Simulation summary

Calculations on TiSiN<sub>2</sub>O [P2<sub>1</sub>] ((001) in-plane biaxial strain of +3%) with LDA yield a strain energy per atom of 13.13 meV/atom and a direction-averaged in-plane stress σ<sub>ip</sub> (positive for tension) of 5.313 GPa.

Calculations on In<sub>3</sub>P<sub>2</sub>As [Cc] (uniaxial strain ε = -0.5% along [001]) with GFN1-xTB (tight binding) yield a strain energy per atom of 0.121 meV/atom and a uniaxial stress (tension positive) of -0.297 GPa.

With MACE-MPA-0 (machine-learned potential), we obtain for Pt<sub>4</sub>GeSi<sub>3</sub> [Pm] (uniaxial strain ε = -0.5% along [010]) a strain energy per atom of 0.153 meV/atom and a uniaxial stress (tension positive) of -0.634 GPa.

With r2SCAN, we obtain for Cd<sub>3</sub>ZnTe<sub>4</sub> [Cm] ((001)-plane biaxial strain: +3%, cell clamped out of plane) (remark: doubtful) a strain energy per atom of 15.52 meV/atom.

Calculations on Fe<sub>3</sub>AlO<sub>6</sub> [R3] (+1.6% strain along [0001], no Poisson relaxation) with rigid-ion Morse (force field) yield a strain energy per atom of 2.734 meV/atom and a uniaxial stress (tension positive) of 5.902 GPa.

Calculations on CuInW<sub>2</sub>O<sub>8</sub> [C2/c] (under +6.75% shear between [001] and [010]) with PET-OMat-S (machine-learned potential) yield a strain energy per atom of 11.17 meV/atom and a τ of 4.306 GPa.

Calculations on alpha-tin ((111) in-plane biaxial strain of +0.5%) with MACE-MPA-0 (machine-learned potential) yield a strain energy per atom of 0.275 meV/atom and a direction-averaged in-plane stress σ<sub>ip</sub> (positive for tension) of 0.244 GPa.

With PET-OMat-S (machine-learned potential), we obtain for Zn<sub>2</sub>SSe [P3m1] ((0001) in-plane biaxial strain of +4.5%) a strain energy per atom of 32.45 meV/atom and a direction-averaged in-plane stress σ<sub>ip</sub> (positive for tension) of 4.897 GPa.

With MEAM (force field), we obtain for MnFeCo<sub>3</sub>Ni<sub>3</sub> [P-4m2] ((001) in-plane biaxial strain of -2%) a strain energy per atom of 7.723 meV/atom and a direction-averaged in-plane stress σ<sub>ip</sub> (positive for tension) of -5.648 GPa.

With rev-vdW-DF2, we obtain for Ge4STe3 [Pm] (+3% biaxial strain in the (010) plane) a strain energy per atom of 9.692 meV/atom and a direction-averaged in-plane stress σ<sub>ip</sub> (positive for tension) of 1.893 GPa.

Calculations on Hf5NbC6 [C2/m] (+1% biaxial strain in the (001) plane) with MACE-MPA-0 (machine-learned potential) yield a strain energy per atom of 4.661 meV/atom and a direction-averaged in-plane stress σ<sub>ip</sub> (positive for tension) of 5.956 GPa.

Calculations on hexagonal lanthanum oxysulfide [P-3m1] ((11-20)-plane biaxial strain: +2.4%, cell clamped out of plane) with PBEsol yield a strain energy per atom of 15.29 meV/atom and a direction-averaged in-plane stress σ<sub>ip</sub> (positive for tension) of 5.229 GPa.

Calculations on cobalt ferrite (CoFe<sub>2</sub>O<sub>4</sub>) [Fd-3m] ((001) in-plane biaxial strain of -3%) with rigid-ion Morse (force field) yield a strain energy per atom of 13.56 meV/atom and a direction-averaged in-plane stress σ<sub>ip</sub> (positive for tension) of -7.335 GPa.

With r2SCAN, we obtain for Ge2BiSb3Te8 [Cm] (+3% uniaxial strain along [010]) a strain energy per atom of 4.562 meV/atom and a uniaxial stress (tension positive) of 1.451 GPa.

With PBE, we obtain for Hg<sub>4</sub>Zn<sub>4</sub>S<sub>7</sub>Se [P3m1] (-4.5% strain along [0001], no Poisson relaxation) a strain energy per atom of 17.23 meV/atom and a uniaxial stress (tension positive) of -5.230 GPa.

Calculations on InGaAsSb [R3m] (uniaxial strain ε = +2% along [0001]) with PET-OMat-S (machine-learned potential) yield a strain energy per atom of 2.889 meV/atom and a uniaxial stress (tension positive) of 1.502 GPa.